| Formula | Symmetry | Case | Functional | Result |
|---|---|---|---|---|
| monoclinic strontium silver copper oxide (Sr₄AgCuO₈) | C2/m | -1.5% biaxial strain in the (001) plane | DFT-PBE | strain-induced change in total energy 4.081 meV per atom; mean in-plane stress σ∥ (positive = tensile) -3.051 GPa |
| orthorhombic ordered Ta₀.₅Nb₀.₅P | Imm2 | - | PET-OMAD-S (machine-learned potential) | lowest q = 0 optical phonon frequency ν_opt (minus sign if imaginary) 150.9 1/cm |